Crystal; Space group; Case; Functional; Remark; Al–Si distance to the 3 nearest Si neighbors [Å]; Al–Si stretching force constant for the 3 nearest Si neighbors [eV/Å²]; 4th shortest Al–Si interatomic distance [Å]; Al–Si stretching force constant for the 4th nearest Si atom [eV/Å²]
4H-SiC; P63mc; Al on C's site, 4H polytype, hexagonal (h) C site, charge -1; DFT (PBEsol); from a small supercell, whose images affect the defect strongly; 2.17; 16.8; 2.20; 15.0